DFT results

crystal; system; functional; remark; result
reaction of H3PO4 with the Si(OH)2O(SiH2O) ring (a cluster representing strained SiO2) in water that breaks the Si–O bond of Si(OH)2-O; 3 further explicit waters, etchant at 1 mol/L, associative path; ωB97M-V/SMD//B3LYP-D4; "this method missed its lab check; no saddle was found, so a constrained structure stands in for it"; ΔEel(TS2, Si–O cleavage + 3 H transfers) vs. separated reactants -52.6 kJ mol⁻¹
water attack on cluster-modeled SiCN (SiF3-NHCH3) with Si-N bond rupture in aqueous solution; 3 further explicit waters, in pure water, associative path; ωB97M-V/SMD//B3LYP-D4; "this method missed its lab check; a structure keeps a stray imaginary mode"; ΔE_elec of the H-transfer transition state TS2 vs. separated reactants -28.5 kJ mol⁻¹